Computed values

Calculations on atomic H on the Rh(211) stepped surface (H coverage 1.4 atoms/nm², lowest-energy site) with rev-vdW-DF2 yield a H vibrational frequency (lowest of three modes, frozen lattice) of 279 1/cm, a vibrational wavenumber of H in the frozen host (intermediate mode of three) of 1033 1/cm and a frequency ν of the stiffest of the three localized H modes with the host held fixed of 1293 1/cm.